With DFT (r2SCAN), we obtain for Sr$_{4}$Al$_{6}$O$_{12}$Te sodalite (remark: signs depend on the cell's orientation) a piezoelectric strain coefficient (d14) of 4.9 pC/N. Calculations on CuZnW$_{2}$O$_{8}$ in P1, #1 with r2SCAN and HSE06 (remark: signs depend on the cell's orientation) yield a piezoelectric strain coefficient (d11) of -5.1 pC/N, a piezoelectric strain coefficient (d12) of 2.1 pC/N, a piezoelectric strain coefficient (d13) of -6.3 pC/N, a piezoelectric strain coefficient (d14) of -10.8 pC/N, a piezoelectric strain coefficient (d15) of -18.6 pC/N and a piezoelectric strain coefficient (d16) of -2.5 pC/N. With DFT (r2SCAN), we obtain for alpha-Si$_{3}$N$_{4}$ (remark: signs depend on the cell's orientation) a piezoelectric strain coefficient (d11) of 0.2 pC/N, a piezoelectric strain coefficient (d15) of -0.3 pC/N, a piezoelectric strain coefficient (d31) of -0.1 pC/N and a piezoelectric strain coefficient (d33) of 0.4 pC/N. With DFT (r2SCAN), we obtain for LiBaB$_{3}$S$_{6}$ in Cc, #9 (remark: signs depend on the cell's orientation) a piezoelectric strain coefficient (d11) of 2.7 pC/N, a piezoelectric strain coefficient (d12) of -2.9 pC/N, a piezoelectric strain coefficient (d13) of -1.2 pC/N, a piezoelectric strain coefficient (d15) of -3.2 pC/N, a piezoelectric strain coefficient (d24) of 4.2 pC/N and a piezoelectric strain coefficient (d26) of -4.5 pC/N. Calculations on ordered Mg$_{0.25}$Hg$_{0.5}$Cd$_{0.25}$Se in I$\bar{4}$2m, #121 with r2SCAN+rVV10 and r2SCAN (remark: signs depend on the cell's orientation) yield a piezoelectric strain coefficient (d14) of 17.4 pC/N and a piezoelectric strain coefficient (d36) of 13.5 pC/N. With DFT (r2SCAN), we obtain for FeSeS in Pmn2$_{1}$, #31 (remark: signs depend on the cell's orientation) a piezoelectric strain coefficient (d15) of 0.6 pC/N, a piezoelectric strain coefficient (d24) of -0.9 pC/N, a piezoelectric strain coefficient (d31) of 1.1 pC/N, a piezoelectric strain coefficient (d32) of 0.2 pC/N and a piezoelectric strain coefficient (d33) of 0.1 pC/N. Calculations on hardystonite (Ca$_{2}$ZnSi$_{2}$O$_{7}$) with DFT (r2SCAN) (remark: signs depend on the cell's orientation) yield a piezoelectric strain coefficient (d14) of 5.4 pC/N and a piezoelectric strain coefficient (d36) of -1.9 pC/N. With DFT (r2SCAN), we obtain for Cu$_{2}$O$_{3}$ in Fdd2, #43 (remark: signs depend on the cell's orientation) a piezoelectric strain coefficient (d15) of 5.2 pC/N, a piezoelectric strain coefficient (d24) of 1.2 pC/N, a piezoelectric strain coefficient (d31) of 1.7 pC/N, a piezoelectric strain coefficient (d32) of 2.4 pC/N and a piezoelectric strain coefficient (d33) of -3.6 pC/N.